formula, system, method, remark, result
H2 adsorbed on Ru(0001) precovered with 2.0 CH2CHCHCH2 per nm², 1.02 nm² cell, rev-vdW-DF2, an adsorbed state may be short-lived, adsorbate net charge from Bader charge analysis -0.10 e; adsorption-induced work function change -0.10 eV; highest adsorbate normal-mode frequency (harmonic approximation) 2057 cm⁻¹
atomic Mo adsorbed on Mo(110), -, rev-vdW-DF2, -, adsorbate net charge from Bader charge analysis -0.10 e; adsorption-induced work function change at a coverage of one adsorbate per 1.12 nm² -0.34 eV; highest adsorbate normal-mode frequency (harmonic approximation) 233 cm⁻¹
Al/Ir-terminated IrAl(110) with adsorbed cyclo-CCH₂CH₂CHCHCHCH₂CH, -, rev-vdW-DF2, -, adsorbate net charge from Bader charge analysis -0.84 e; adsorption-induced work function change at a coverage of one adsorbate per 1.02 nm² -1.15 eV; highest adsorbate normal-mode frequency (harmonic approximation) 3022 cm⁻¹
SiH₂SiH₂* on Si-terminated t-WSi₂(112), -, rev-vdW-DF2, "some starts fell apart, so it may be short-lived", adsorbate net charge from Bader charge analysis 0.07 e; adsorption-induced work function change at a coverage of one adsorbate per 1.24 nm² 0.01 eV; highest adsorbate normal-mode frequency (harmonic approximation) 2122 cm⁻¹
"HF on GaN(0001) covered by F at three-quarters of a monolayer, counted per top Ga atom", "coverage 0.95 per nm², intact", r2SCAN+rVV10, "partly dissociated, with a bond stretched by over 18%; the slab has an unscreened polarization field; a bond of the surface opens", "Q_Bader(adsorbate), net 0.01 e; adsorption-induced vacuum level shift 0.00 eV"
SiMe3(NMe2) adsorbed on β-Si3N4(0001) with 6.0 NH2 and 6.0 NH per nm², "coverage 0.67 per nm², intact", r2SCAN+rVV10, -, "Q_Bader(adsorbate), net 0.01 e; adsorption-induced vacuum level shift -0.08 eV"
"Cl₂ on O-terminated TiN(111), with 1 ML O in the next-layer N sites and 1/3 of the O atoms capped by H", "coverage 1.08 per nm², intact", r2SCAN+rVV10, "an idealized termination; at best metastable, as a reacted form is lower in r2SCAN+rVV10", "Q_Bader(adsorbate), net -0.15 e; work function change upon adsorption 0.95 eV"
"N2O adsorbed on hydroxylated monoclinic HfO2(-111), with 2.3 terminal OH and 2.3 bridging OH per nm²", "coverage 0.76 per nm², intact", r2SCAN+rVV10, -, "Q_Bader(adsorbate), net 0.00 e; adsorption-induced vacuum level shift -0.15 eV"